Computed values

Calculations on the Cl_O–Ca_Al pair in α-aluminium oxide in #167 with PBE0 yield a binding energy (positive if they attract) (Ca_Al(+1) + Cl_O(+1) → Ca_Al–Cl_O(+2)) of 0.54 eV, a binding energy (positive if they attract) (Ca_Al(0) + Cl_O(+1) → Ca_Al–Cl_O(+1)) of 0.87 eV and a binding energy (positive if they attract) (Ca_Al(-1) + Cl_O(+1) → Ca_Al–Cl_O(0)) of 1.02 eV.
Calculations on the Li_i–v_Si pair in low quartz (silicon dioxide) with HSE06 hybrid DFT (remark: the atom fills the vacancy; v_Si–Li_i(-3) may not be converged; v_Si(-4) may not be converged) yield a binding energy (positive if they attract) (v_Si(-4) + Li_i(+1) → v_Si–Li_i(-3)) of 5.79 eV.